First-principles data

crystal; space group; functional; average atomic volume at the MLIP-relaxed geometry [Å^3/atom]; energy of formation from structural optimisation using only a machine-learning force field [eV/atom]; energy above hull (E_hull) from relaxation with only a machine learning interatomic potential [meV per atom]
WReGa; P4/nmm; a learned potential, which relaxed it where DFT didn't; 14.84; -0.069; -9
cubic Lu₂ZnO₄; Fd-3m, #227; a learned potential, which relaxed it where DFT didn't; 13.39; -3.245; 131
monoclinic KAlGe₂O₆; C2/c, #15; a learned potential, which relaxed it where DFT didn't; 11.60; -2.390; 48
ScZr2Pt; I-42m; a learned potential, which relaxed it where DFT didn't; 20.80; -0.583; 96
tetragonal CsIrPtAs₂; I-4m2, #119; a learned potential, which relaxed it where DFT didn't; 23.14; -0.408; 73
tetragonal Zr₆Au₂O; I4/mmm, #139; a learned potential, which relaxed it where DFT didn't; 18.83; -0.946; 24